First-principles data

The neutral In vacancy (V$_{In}$) in Ag$_3$In in P$\bar{3}$m1 (36-atom host supercell, Ag-rich regime) was studied in SevenNet-l3i5 (machine-learned potential), where its formation enthalpy equals 0.22 eV.
Within r2SCAN, neutral interstitial H (H$_{i}$) in TiMn$_2$B$_6$ in R$\bar{3}$m (pure-element reservoirs, 36-atom supercell) (remark: doubtful: it includes the strain energy of another functional's geometry) is found to have a formation enthalpy of 1.94 eV.